DFT results

## cubic Al1 Mn1 (space group Pm3̄m, no. 221), (110) in-plane biaxial strain of +0.8%
DFT-PBEsol results
V/N: 12.5 Å³/atom